DFT results

Within HSE06 hybrid DFT, Rb2SnBr5Cl [I4mm] is found to have a ΔH_mix relative to Rb2SnBr6 (Fm-3m) and Rb2SnCl6 (Fm-3m) of 2.226 meV atom⁻¹.